{"formula": "Bi4AuRh", "sg": "P21/c", "xc": "r²SCAN+rVV10, from the optical spectrum", "plasma frequency of the Drude term [eV]": 3.24}